Calculated properties

| Compound | System | Method | Dipole moment [D] |
|---|---|---|---|
| gaseous HSO2 | name: hydridodioxosulfur | ωB97M-V without VV10//ωB97X-D3(BJ) | 2.58 |